First-principles data

| Formula | Space group | Functional | Remark | Total magnetic moment per atom [μB per atom] |
|---|---|---|---|---|
| B2 CuBe | - | r2SCAN+rVV10 | - | 0.00 |
| As1 Cu1 Se1 | Pnma | r²SCAN | - | 0.00 |
| Be1 Pt1 Si1 | Pnma | PBE | - | 0.00 |
| Ca1 H6 Li1 Rh1 | F-43m | r²SCAN | - | 0.00 |
| Hg1 Pd2 | Immm | r2SCAN+rVV10 | - | 0.00 |
| H1 P2 W1 | R-3m | r2SCAN+rVV10 | - | 0.00 |
| Cs1 Nb1 O8 P2 | C2/m | r²SCAN | - | 0.00 |
| indium(I) bromide | Fm-3m | r2SCAN+rVV10 | - | 0.00 |
| RbNaHfO3 | Cmcm | r2SCAN+rVV10 | - | 0.00 |
| H1 Hf3 Nb3 | Pmm2 | r²SCAN | - | 0.00 |
| Po1 Se2 | P-3m1 | r2SCAN+rVV10 | - | 0.00 |
| Hf2NiRh5 | P4/mmm | r²SCAN | - | 0.00 |
| LaHoO2Te | I4mm | r²SCAN | 4f moments left out | 0.00 |
| Zr3NbO | Pm-3m | r²SCAN | - | 0.00 |
| F6 Rb3 Y1 | Fm-3m | r2SCAN+rVV10 | - | 0.00 |
| O3 Pb1 Sr2 | Immm | r2SCAN+rVV10 | - | 0.00 |
| Al2 Mg1 P2 | P6$_{3}$/mmc | r²SCAN | - | 0.00 |
| SnNb2O6 | R3 | r²SCAN | - | 0.00 |
| Li2 Ni1 O4 Ti1 | P2/c | r2SCAN+U | - | 0.00 |
| P3 Sc1 Zn3 | R3m | r²SCAN | - | 0.00 |
| TbTaO4 | P2/c | r²SCAN | 4f moments left out | 0.00 |
| Cl6 Ge1 Rb2 | P6$_{3}$mc | r²SCAN | - | 0.00 |
| Cs1 Lu1 O2 | R32 | r²SCAN | - | 0.00 |
| PtI2Br2 | I4/mmm | rev-vdW-DF2 | - | 0.00 |
| Br1 In2 Te1 | R-3m | r2SCAN+rVV10 | - | 0.00 |
| Ca1 Pt1 Si3 Y1 | Imm2 | r²SCAN | - | 0.00 |
| H2 Rh1 Ti2 | I4/mmm | r²SCAN | the magnetic order is undecided | 0.13 |
| LuIrGe | Pnma | r²SCAN | - | 0.00 |
| Ag1 Cl4 Cs5 | P4/mmm | r²SCAN | - | 0.00 |
| Rh3Bi2S2 | C2/m | r²SCAN | - | 0.00 |
| Ca2 Cu2 I1 | P-6m2 | r2SCAN+rVV10 | - | 0.00 |
| Fe1 Os1 Si1 Ti1 | P4/nmm | r²SCAN | - | 0.00 |